Within hybrid DFT (HSE06), PuSBr (space group Pmmn, no. 59) is found to have a calculated energy band gap of an isolated layer of 2.67 eV.

a Mg$_3$N$_2$(201) slab (space group Ia-3, no. 206) (outermost layer half a plane of Mg, subsurface Mg (out of Mg$_2$N), N, MgN (out of Mg$_2$N), half a plane of Mg and Mg) was studied in DFT (r2SCAN), where its filled surface-state position with respect to the VB maximum equals 0.29 eV, its bulk CBM minus lowest unoccupied surface-state energy equals 0.75 eV and its directionally averaged tensile surface stress equals -0.6 N/m.

Within DFT (r2SCAN), a TlFe$_2$Se$_2$(021) slab (space group Cmcm, no. 63) (outermost layer half a plane of Fe, subsurface Se) is found to have a local moment on the iron atoms nearest the surface of 3.02 μ_B.

Within r2SCAN with HSE06 band edges, Y on Ca's site in Ca4P6O19 (space group P-1) (site 2i at 0.1 0.65 0.33, in the growth that favours it most) is found to have a formation energy at the VBM for charge state +1 of -3.23 eV and a formation energy at the VBM for charge state -1 of 5.54 eV.

Within r2SCAN with HSE06 band edges, Cl on O's site in delafossite LaCuO2 (space group R-3m) (in the growth that favours it most) is found to have a formation energy (E$_F$ = E$_g$/2) of 2.21 eV.

A single barium impurity atom in ZrCuSiAs (space group P4/nmm, no. 129) was studied in DFT (r2SCAN) (remark: it replaces Zr), where its solution energy referenced to the solute chemical potential at saturation equals 4.00 eV and its misfit volume ΔV equals 22.4 Å³ per solute atom.

Within DFT (r2SCAN), a HfMnSb$_2$(10-10) slab (space group P-3m1, no. 164) (outermost layer Sb, subsurface HfMn) is found to have an outward displacement of the outermost Sb atoms relative to the slab centre of 0.07 Å.

Within hybrid DFT (HSE06), the random-alloy phase of In$_{0.896}$Ga$_{0.104}$Se (space group P6$_3$/mmc, no. 194) is found to have a calculated band gap including spin-orbit coupling of 1.24 eV and a calculated band gap bowing parameter of 0.18 eV.

A nitrogen dopant on an oxygen site (N$_\text{O}$) in Sc$_{11}$Nb$_3$O$_{24}$ (space group P1, no. 1) (1a site at x = 0.59, y = 0.66, z = 0.62, growth conditions giving the lowest defect formation energy) was studied in r2SCAN with HSE06 band edges, where its formation energy (E$_F$ = E$_g$/2) equals 1.87 eV.

Within DFT (r2SCAN), a Ni$_3$Pt(010) slab (space group Pmmm, no. 47) (outermost layer half a plane of Ni, subsurface NiPt) is found to have a surface energy of 2.25 J m⁻².

The (110) surface of CuB2O4 (space group I-42d) (ending in O over B, from the bulk band edges) was studied in DFT (r2SCAN), where its CBM depth below vacuum equals 6.10 eV.

a L12 ScAl$_3$(110) slab (space group Pm-3m, no. 221) (outermost layer half a plane of Al, subsurface ScAl) was studied in DFT (r2SCAN), where its outward displacement of the outermost Al atoms relative to the slab centre equals -0.15 Å.